DFT results

amorphous InGaZnO4 of low density (5.24 g/cm³), In atom (with a share of the trapped electrons; neighbours O at 2.10, 2.12, 2.16 and 2.27 Å; nearest metal In at 2.67 Å; 4.92 Å from the defect) at interstitial H (charge -1; as a hydroxyl; nearest metals Ga at 2.6 Å, In at 2.7 Å, In at 2.7 Å, In at 2.9 Å and Zn at 3.0 Å)
functional: r²SCAN ΔSCF
remark: not checked against measurements; a learned potential made the glass; metals trap two of the electrons, and in HSE06 such forms are almost never as stable as charge +1; includes a lasting rearrangement of the glass; without the cell's charged background, about 0.2 eV higher per unit of positive charge
E_B(In 3d) − ⟨E_B(In 3d, defect-free film)⟩: -0.57 eV